We ran DFT (r2SCAN) on Re7 Ta3 [No. 156] and found that its unit cell dimension a is 2.784 Å, its c-axis lattice parameter is 23.51 Å, its calculated density is 19.44 g/cm^3 and its average nearest-neighbor distance ⟨dNN⟩ is 2.716 Å.
We ran r2SCAN+D3(BJ) on ordered NbS₁.₂₅Se₀.₇₅ [No. 156] (+1% biaxial strain in the (0001) plane) and found that its unit cell dimension a is 3.410 Å, its c-axis lattice parameter is 24.81 Å, its calculated density is 5.109 g/cm^3, its average nearest-neighbor distance ⟨dNN⟩ is 2.521 Å, its shortest Nb–X distance (X in the first shell) is 2.471 Å and its largest Nb–ligand distance in the first coordination shell is 2.605 Å.
When 27R-silicon carbide is calculated with DFT (PBEsol), the unit cell dimension a is 3.078 Å, the c-axis lattice parameter is 67.98 Å, the calculated density is 3.223 g/cm^3, the average nearest-neighbor distance ⟨dNN⟩ is 1.884 Å and the shortest interatomic distance involving Si is 1.883 Å. As measured, it has a = 3.08, c = 68 Å (27R) and a density of 3.21 g/cm³ (27R).
We ran DFT (r2SCAN) on a free-standing 2D crystal of ordered WS₀.₅Se₁.₅ (+0.8% uniaxial strain in its plane, at right angles to a shortest lattice vector) and found that its unit cell dimension a is 3.277 Å, its unit cell dimension b is 5.726 Å, its average nearest-neighbor distance ⟨dNN⟩ is 2.474 Å, its z_max − z_min of the atomic positions is 3.371 Å, its shortest Se–X distance (X in the first shell) is 2.529 Å and its largest Se–ligand distance in the first coordination shell is 2.552 Å.